1. Sc₃CAs in Cmcm, neutral arsenic vacancy defect, 30-atom cell, from the pure elements: rMS-RPBEl (remark: doubtful: it includes the strain energy of another functional's geometry) defect formation enthalpy ΔHf 3.6 eV
2. Ti2Hf2MoC5 in R-3m, neutral Hf vacancy, 40-atom cell, from the pure elements: PBEsol defect formation enthalpy ΔHf 7.6 eV
3. CuS2 in R-3m, neutral S-on-Cu antisite, 24-atom cell, Cu-rich: MS-PBEl (remark: doubtful: it includes the strain energy of another functional's geometry) defect formation enthalpy ΔHf 3.0 eV
4. VMo6 in R-3m, neutral V-on-Mo antisite (next to 8 Mo), 28-atom cell, Mo-rich: PBEsol defect formation enthalpy ΔHf 0.2 eV
5. Ga₂NP in P4̄m2, neutral phosphorus vacancy defect, 32-atom cell, from the pure elements: HSE06 (remark: doubtful: it includes the strain energy of another functional's geometry) defect formation enthalpy ΔHf 2.8 eV
6. β-KP₂BiSe₆, neutral selenium-on-bismuth antisite defect, 40-atom cell, from the pure elements: LDA (remark: doubtful: it includes the strain energy of another functional's geometry) defect formation enthalpy ΔHf 2.1 eV
7. Zr3Pt2PdZn3 in P31m, neutral B interstitial, 27-atom cell, from the pure elements: r2SCAN defect formation enthalpy ΔHf 1.2 eV
8. WAl₃Sc₃O₁₂ in R3, neutral interstitial oxygen, 38-atom cell, from the pure elements: GAM (remark: doubtful: it includes the strain energy of another functional's geometry) defect formation enthalpy ΔHf 3.0 eV
9. RbKAlF5 in Pmmm, neutral Rb interstitial, 32-atom cell, from the pure elements: PBEsol+D3(BJ) (remark: doubtful: it includes the strain energy of another functional's geometry) defect formation enthalpy ΔHf 0.8 eV
10. Mo₅WN₆ in R32, neutral tungsten vacancy defect, 48-atom cell, from the pure elements: PBEsol defect formation enthalpy ΔHf -1.0 eV
11. Li₁₄P₂N₆O₃ in P3̄, neutral lithium vacancy defect (9-fold site), 25-atom cell, from the pure elements: PBEsol+D3(BJ) (remark: doubtful: it includes the strain energy of another functional's geometry) defect formation enthalpy ΔHf 2.5 eV
12. Sn₇Ge₉ in P3m1, neutral germanium vacancy defect (site 9 of 9), 48-atom cell, Ge-rich: PBEsol (remark: doubtful) defect formation enthalpy ΔHf 1.2 eV